{"formula": "Si", "case": "substitutional Pd (PdSi), net spin 1 μB at charge +1 and 0 μB at charge 0", "xc": "HISS", "remark": "the spin is unsure; a lower electronic state was found; such values missed their lab check", "relaxation energy (charge +1, from the geometry of charge 0) [eV]": 0.20, "Huang Rhys factor (charge +1, from the geometry of charge 0)": 14, "effective phonon energy (charge +1, along the +1/0 configuration coordinate) [meV]": 15, "relaxation energy (charge 0, from the geometry of charge +1) [eV]": 0.21, "Huang Rhys factor (charge 0, from the geometry of charge +1)": 11, "effective phonon energy (charge 0, along the +1/0 configuration coordinate) [meV]": 19}
{"formula": "bare (100) face of TiN", "case": "tricarbonyl(1,3-cyclohexadiene)ruthenium adsorbed on a full inhibitor layer of acetic acid (bound by AcOH → C2H3O2* + ½ H2; 5.6 per nm²), less one molecule per cell,, 1.78 nm² cell", "xc": "r2SCAN+rVV10", "shortest distance from the molecule's O to the surface's Ti [Å]": 2.34, "height of the precursor's Ru above the undisturbed layer's top heavy atom [Å]": 0.7, "net Bader charge of the adsorbed molecule [e]": -0.03}
{"formula": "pair of neutral Rh and W atoms in vacuum", "case": "lowest electronic state found, relative to the separate atoms", "xc": "scalar-relativistic r2SCAN", "remark": "not checked against measurements", "interaction energy (0.4 Å apart) [eV]": 7530.6, "interaction energy (0.45 Å apart) [eV]": 5221.8, "interaction energy (0.5 Å apart) [eV]": 3676.5, "interaction energy (0.6 Å apart) [eV]": 1966.4, "interaction energy (0.7 Å apart) [eV]": 1120.2, "interaction energy (0.8 Å apart) [eV]": 650.2}
{"formula": "wurtzite AlN with Ca on 33.3% of the cation sites and Ta on 16.7% of the cation sites", "case": "stress-free, one quasi-random Al24Ca16Ta8N48 cell, single domain", "xc": "r2SCAN", "remark": "not checked against measurements", "piezoelectric constant e31 [C/m²]": -0.35, "piezoelectric constant e15 [C/m²]": -0.26, "piezoelectric constant e31,f of a clamped film [C/m²]": -1.67}
{"formula": "Al(C2H5)Cl2* → Al(C2H5)Cl* + Cl* step on the Al-terminated γ-TiAl(110) slab", "xc": "rev-vdW-DF2", "remark": "this method puts whole depositions too far uphill", "reaction energy (each species adsorbed separately) [eV]": 0.18}
{"formula": "SnO2 (P42/mnm) with Cl on 3.12% of the O sites (1.7×10²¹ cm⁻³)", "case": "periodic array of neutral dopants, at the undoped r2SCAN lattice, site symmetry mm2, no spin-orbit coupling", "xc": "TASK on r2SCAN geometries", "remark": "not checked against measurements; another form is close in energy, and other methods may prefer it", "dopant scattering potential for electrons (rms matrix element times cell volume, between states 0.82 Å⁻¹ apart and 1.90 eV from the band edge) [eV Å³]": 36}
{"formula": "W2As3", "sg": "C2/m", "case": "r2SCAN structure, axes b < c < a", "xc": "PBEsol + Boltzmann transport with a constant mean free path", "remark": "the same calculation in r2SCAN missed its lab check; a component's sign depends on the scattering that is assumed", "ordinary weak-field Hall coefficient at 295 K (negative if electron-like) (averaged over directions) [×10⁻¹⁰ m³/C]": -2.72}
{"formula": "a single Ru adatom on Cu(111) with Zn in a quarter of its top layer", "xc": "r2SCAN+rVV10", "remark": "the added element's arrangement is assumed", "distance to the nearest Cu atom (at its lowest site) [Å]": 2.38, "height above the clean surface's outermost atom (at its lowest site) [Å]": 1.70, "Bader charge (at its lowest site) [e]": 0.01, "magnitude of its Hirshfeld spin moment (at its lowest site) [μB]": 2.32}
{"formula": "ZrO2 with the monoclinic P21/c structure, Sc acceptors on 6.25% of the cation sublattice, O-site vacancies (1.56%) providing charge compensation", "case": "clamped to the polar phase's (111) plane at +2% biaxial strain, in its own lowest orientation, one quasi-random Zr30Sc2O63 cell", "xc": "r2SCAN+rVV10", "volume per cation site [Å³]": 33.97, "mean in-plane stress (positive if tensile) [GPa]": -1.5}
{"formula": "Ge4Se3S", "sg": "P-1", "case": "C on S's site, an ordered alloy, with the pure elements as reservoirs", "xc": "rev-vdW-DF2 with HSE06 band edges", "remark": "not checked against measurements", "formation energy with Fermi level in mid gap [eV]": 3.35, "most stable charge with Fermi level in mid gap [e]": -2}
{"formula": "a-SiO2 with a surface OH coverage of 4.1 per nm²", "case": "reaction O-H* + CoCp(CO)2 → O-Co(CO)2* + CpH (CoCp(CO)2 = dicarbonyl(cyclopentadienyl)cobalt), 1.45 nm² cell", "xc": "rev-vdW-DF2//r2SCAN+rVV10", "remark": "r2SCAN+rVV10 missed its lab check on barriers; a lower path may exist; one patch of a glass that a learned potential made; other bonds change too; the slab has a lower form", "activation barrier (from the adsorbed state) [eV]": 1.98, "transition-state energy (relative to the separated reactants) [eV]": 1.16}
{"formula": "W(110) (clean surface)", "case": "reaction Hf(MeCp)2Me(OMe) → Hf(MeCp)2(OMe)* + Me* (Hf(MeCp)2Me(OMe) = methoxo(methyl)bis(methylcyclopentadienyl)hafnium) at a full inhibitor layer of (dimethylamino)trimethylsilane (bound by SiMe3(NMe2) → SiC5H14N* + ½ H2; 2.0 per nm²), 1.48 nm² cell", "xc": "r2SCAN+rVV10", "remark": "not checked against measurements; a product has no bond to the surface, and might desorb; the inhibitors move aside, over an unknown barrier", "reaction energy (from the separated reactants to the adsorbed products) [eV]": -0.16}
{"formula": "the gas-phase oxygen transfer WOCl4 + CO → WCl4 + CO2", "xc": "transition-state theory with Eckart tunneling on PW6B95-D3(BJ)//ωB97X-D3(BJ)", "remark": "the same calculation in ωB97M-V missed its lab check on rates; part of the path wasn't followed, so the barrier may be higher; needs a change of spin, so may be far slower; a far lower saddle may exist; strong spin-orbit coupling is left out", "log10 of the rate constant in cm³ molecule⁻¹ s⁻¹ (100 °C, singlet path, high-pressure limit)": -34.7, "log10 of the rate constant in cm³ molecule⁻¹ s⁻¹ (200 °C, singlet path, high-pressure limit)": -30.2, "log10 of the rate constant in cm³ molecule⁻¹ s⁻¹ (300 °C, singlet path, high-pressure limit)": -27.3, "log10 of the rate constant in cm³ molecule⁻¹ s⁻¹ (400 °C, singlet path, high-pressure limit)": -25.2}
{"formula": "clean cubic TaN(100) in a distorted geometry", "case": "O atom (bonded to Ta of the surface) of reacted O3 (split into 3 × O (on Ta)), coverage 0.65 per nm²", "xc": "PBEsol ΔSCF on r2SCAN+rVV10 geometries", "remark": "not checked against measurements; the thin slab distorts; the surface is metastable, as it has a lower form; the slab is probably too thin, so it may be 0.4 eV off; other products may be lower", "core-level O 1s binding-energy shift (relative to O bonded to O in gaseous O3, after adding the adsorbate-free surface's work function) [eV]": -8.28}
{"formula": "monoclinic ZrO2(010) sandwiched between TiN(001) electrodes with an excess of 5.5 O atoms/nm²", "case": "O atom (bonded to 1 Ti at 1.85 Å and 2 Zr at 2.11 to 2.29 Å; 1.1 Å from the defect's centre; 2.0 Å into the monoclinic ZrO2(010) from the electrode's outer plane) at an O vacancy (2.0 Å into the monoclinic ZrO2(010) from the electrode's outer plane) in a stack", "xc": "r2SCAN ΔSCF", "remark": "atoms' shifts narrowly missed their lab check; one small model of the interface; includes a wider rearrangement of the stack; atoms move off their sites; the defect has rebonded away from its first site; the shift's zero is unsure by a few tenths of an eV", "core-level O 1s binding-energy shift (relative to the mean line 3 to 5.5 Å from the metal in the monoclinic ZrO2(010) without the defect) [eV]": -0.45}
{"formula": "aqueous conversion of [Fe(C3H6NO3)(H2O)4]²⁺ (octahedral, sextet, ligand bound by 1 alcohol O and 1 carboxyl O, protonated at amine N) to [Fe(C3H7NO3)(OH)(H2O)4]²⁺ (octahedral, sextet, ligand bound by 1 carboxyl O, protonated at alcohol O and amine N)", "case": "balanced by liquid water; ligand, in any protonation state: L-serinate", "xc": "r2SCAN-D4/SMD//B3LYP-D4 with no outer waters", "remark": "not checked against measurements", "standard Gibbs energy change at 25 °C [kJ/mol]": 11.9}
{"formula": "amorphous oxide of In and Zn in the atomic ratio 1:3", "case": "Zn atom (bonded to 4 O; 2.68 Å from the defect) at interstitial H (charge +1; as a hydroxyl; nearest metals Zn at 2.3 Å, In at 2.5 Å, Zn at 2.7 Å, Zn at 2.7 Å and Zn at 2.8 Å)", "xc": "r2SCAN", "remark": "not checked against measurements; a learned potential made the glass; includes a lasting rearrangement of the glass; without the cell's charged background, about 0.2 eV higher per unit of positive charge; with the core hole its sign may differ", "initial-state Zn 1s binding-energy shift (relative to its element's mean in the defect-free film) [eV]": 0.06, "initial-state Zn 1s binding-energy shift (relative to the same atom without the defect) [eV]": -0.13}
{"formula": "amorphous HfO2 on an amorphous Al2O3 substrate", "case": "Hf atom (bonded to 6 O at 2.01 to 2.40 Å; 2.3 Å from the defect's centre; 4.8 Å into the amorphous HfO2 from the interface) at an O vacancy (charge +2; 3.1 Å into the amorphous HfO2 from the interface) in a stack", "xc": "HSE06", "remark": "one small model of the interface", "intrinsic-atomic-orbital (IAO) charge of Hf (ground state) [e]": 1.56}
{"formula": "HfZrO4", "sg": "Pc", "case": "N-for-O substitution (NO), polar orthorhombic phase, Hf and Zr in alternate (001) planes, charge +1, on the O site with 2 Hf at 2.04 to 2.13 Å and 1 Zr at 2.17 Å", "xc": "r2SCAN", "remark": "such values missed their lab check", "initial-state O 1s binding-energy shift from the perfect crystal (one atom 4.8 Å from the defect's centre) [eV]": 0.24}
{"formula": "ZrN", "sg": "Fm-3m", "case": "freestanding 0.63-nm-diameter nanowire oriented along the [100] direction, 12 atoms per repeat, as Zr6N6, 300 K, current along the wire", "xc": "r2SCAN", "remark": "not checked against measurements", "ballistic conductance (Fermi level shifted by -0.2 eV) [G₀]": 3.19, "ballistic conductance (Fermi level shifted by -0.1 eV) [G₀]": 3.92, "ballistic conductance (Fermi level shifted by +0.1 eV) [G₀]": 3.97, "ballistic conductance (Fermi level shifted by +0.2 eV) [G₀]": 3.95}
{"formula": "beta-Si3N4 (10-10) (clean surface)", "case": "surface N atom (bonded to 2 Si; level with the surface's top heavy atom; one of 6 alike)", "xc": "r2SCAN+rVV10", "shortest bond length N-Si [Å]": 1.61, "longest bond length N-Si [Å]": 1.62}
{"formula": "gaseous CuCl(OH)", "case": "name: chloro(hydroxo)copper", "xc": "ωB97X-D3(BJ)", "zero-point energy [eV]": 0.365}
{"formula": "unimolecular decomposition of IrClBr3(g) to IrBr3(g) and Cl(g)", "xc": "ωB97M-V//ωB97X-D3(BJ)", "remark": "not checked against measurements; a ground state's spin is unsure", "bond dissociation energy at 0 K [eV]": 2.21}
{"formula": "NbSi2", "sg": "P6222", "case": "freestanding 0.37-nm-thick (10-10)-oriented thin film, 5 atomic layers, both faces Si-terminated and cut 0.66 Å above the next Si layer, 300 K, current along [0001]", "xc": "r2SCAN", "remark": "not checked against measurements", "ballistic conductance per width [G₀/nm]": 1.78, "ballistic conductance per cross-sectional area [×10¹⁵ S/m²]": 0.373, "ratio to the bulk's ballistic conductance per area": 1.10, "ratio to the bulk's conductivity (at the same constant relaxation time)": 1.04}
{"formula": "wet-etch reaction in which aqueous F⁻ breaks the Si-Si bond of silicon modeled as a SiH2(SiH3)-SiH3 cluster", "case": "3 further explicit waters, etchant at 1 mol/L, associative path", "xc": "ωB97M-V/SMD//B3LYP-D4", "remark": "this method missed its lab check; no saddle was found, so a constrained structure stands in for it", "electronic energy of the second transition state relative to the separated reactants (Si-Si breaks) [kJ/mol]": 41.8}
{"formula": "Co(PF2)(PF3) adsorbed on Al/Co-terminated CoAl(110)", "xc": "rev-vdW-DF2", "remark": "this method missed its lab check; some starts fell apart, so it may be short-lived", "formation energy (against Co(s), HF(g), PH3(g) and H2(g)) [eV]": -4.60}
{"formula": "aqueous-phase Si–Ge bond scission in the SiGe model cluster Si(GeH3)(OH)2-GeH3 by H2O with the assistance of ethylenediamine (EDA)", "case": "3 further explicit waters, etchant at 1 mol/L, associative path", "xc": "ωB97M-V/SMD//B3LYP-D4", "remark": "this method missed its lab check; ωB97M-V's barriers for Ge and SiGe are far above those from measured etch rates", "Gibbs energy barrier at 25 °C (largest rise from the reactants or any minimum reached first) [kJ/mol]": 39.6, "log10 of the Eyring rate per bond in s⁻¹ (25 °C, 1 mol/L of etchant)": 5.8, "log10 of the second-order Eyring rate constant per bond in L mol⁻¹ s⁻¹ (25 °C, dilute limit)": 5.8}
{"formula": "gas-phase dissociative ionization e⁻ + IrCp(NH3) → Ir(NH3)⁺ + Cp + 2 e⁻", "xc": "r2SCAN-D4//ωB97X-D3(BJ)", "remark": "not checked against measurements", "thermochemical threshold energy at 0 K [eV]": 10.55}
{"formula": "Rh(111) with adsorbed SiCl2", "xc": "rev-vdW-DF2", "remark": "this method missed its lab check on binding energies", "harmonic free energy of adsorption at 10 Pa (200 °C) [eV]": -2.11, "harmonic free energy of adsorption at 10 Pa (300 °C) [eV]": -1.85, "harmonic free energy of adsorption at 10 Pa (400 °C) [eV]": -1.60}
{"formula": "gas-phase dissociative ionization e⁻ + GeEt2 → GeEt + C2H5⁺ + 2 e⁻", "xc": "CCSD(T)//ωB97X-D3(BJ)", "remark": "not checked against measurements", "thermochemical threshold energy at 0 K [eV]": 10.68}
{"formula": "rutile SnO2", "sg": "P42/mnm", "case": "interstitial As", "xc": "r2SCAN with HSE06 band edges + a hydrogenic model with r2SCAN's band mass", "remark": "a lower state may be missing; an unsure finite-size correction; the host's gap may be too narrow; the guest may have taken a host atom's site", "transition level above valence band (+3/+2) [eV]": 2.63, "transition level below conduction band (+3/+2) [eV]": 0.22}
{"formula": "gas-phase dissociation RuCp(allyl)⁻ → Ru(allyl) + Cp⁻", "xc": "ωB97M-V//ωB97X-D3(BJ)", "remark": "not checked against measurements", "dissociation energy at 0 K [eV]": 3.19}